1. orthorhombic HOF (P212121, orthorhombic): PET-OMat-S+D3(BJ) (machine-learned potential) (remark: without LO-TO splitting) maximum zone-center phonon frequency (no LO-TO splitting) 3151 cm-1
2. rhombohedral PdPtBr6 (R-3, rhombohedral): r²SCAN (remark: doubtful: a missing or small moment may come from starting with too little spin, or none; without LO-TO splitting) maximum zone-center phonon frequency (no LO-TO splitting) 201 cm-1
3. cubic TiNiCuAl (F-43m, cubic), +1% biaxial strain in the (001) plane, other dimensions held: EAM (force field) (remark: without LO-TO splitting) maximum zone-center phonon frequency (no LO-TO splitting) 244 cm-1
4. Sn5PbAs6 (Cm), on the lattice of Sn5GeAs6: r2SCAN+D3(BJ) (remark: without LO-TO splitting) maximum zone-center phonon frequency (no LO-TO splitting) 234 cm-1
5. wurtz-kesterite Ag2ZnSiS4: r²SCAN (remark: without LO-TO splitting) maximum zone-center phonon frequency (no LO-TO splitting) 516 cm-1
6. monoclinic Fe2Pt3Ni (C2/m, monoclinic): r²SCAN (remark: without LO-TO splitting) maximum zone-center phonon frequency (no LO-TO splitting) 232 cm-1
7. monoclinic Cs2BaCaZnSe4 (Cm, monoclinic): r²SCAN (remark: without LO-TO splitting) maximum zone-center phonon frequency (no LO-TO splitting) 262 cm-1
8. rhombohedral CuSiAsO (R3m, rhombohedral): PBEsol (remark: without LO-TO splitting) maximum zone-center phonon frequency (no LO-TO splitting) 881 cm-1